First-principles data

Within HISS, oxygen-vacancy–hydrogen complex near the interface of an amorphous SiO2 film on amorphous InGaZnO4 (3.1 angstroms inside the InGaZnO4 (amorphous) from interface 2) (remark: one site in one model; the glass itself may hold the carrier; the passivant doesn't stay bonded at the defect; an unsure charge correction; its depth differs with its charge; the same calculation in HSE06 missed its lab check) is found to have a (+3/+1) charge transition level above the VBM of amorphous InGaZnO4 of 2.71 eV.
oxygen-vacancy–selenium complex near the interface of an amorphous Al2O3 film on amorphous InGaZnO4 (0.2 angstroms inside the InGaZnO4 (amorphous) from interface 1) was studied in r2SCAN (remark: one site in one model; the glass itself may hold the carrier; the passivant doesn't stay bonded at the defect; includes a wider rearrangement of the stack; its depth differs with its charge; the same calculation in HSE06 missed its lab check), where its (+4/+2) charge transition level above the VBM of amorphous InGaZnO4 equals 1.40 eV.